Formula  System  Functional  Remark  Segregation energy from a substitutional site in bulk NiAl (negative if bound) [eV]
Ti replacing Al at the coincidence-site interface joining the (110) face of NiAl to the (110) face of body-centred cubic Ta  substituting on the most open Al site, one solute atom per 0.70 nm², matched at 2:3 surface cells, rotated by 0°, Ta strained by 0.1% and 0.1%  r2SCAN  not checked against measurements; an idealized interface, with no sites tried inside the Ta  0.15